DFT results

We ran PBE0-D3(BJ) on the gas-phase reaction InHEt2 → InEt2 + H and found that its In-H bond distance to the departing ligand in the reactant complex is 1.742 Å, its sum of Wiberg-Mayer bond orders to the leaving ligand is 0.91, its relaxed force constant of the bond that breaks is 174 N/m, its QTAIM charge of the leaving ligand in the reactant is -0.39 e and its vertical bond dissociation energy, electronic energy only is 296 kJ mol⁻¹.
We ran r2SCAN+rVV10//rev-vdW-DF2 on surface-bound MoO2Cl2 on silicon-terminated tetragonal MoSi2(112) (remark: the same calculation in rev-vdW-DF2 missed its lab check on binding energies; some starts fell apart, so it may be short-lived) and found that its harmonic-oscillator adsorption free energy at 10 Pa, 200 °C is -1.82 eV, its harmonic-oscillator adsorption free energy at 10 Pa, 300 °C is -1.53 eV and its harmonic-oscillator adsorption free energy at 10 Pa, 400 °C is -1.25 eV.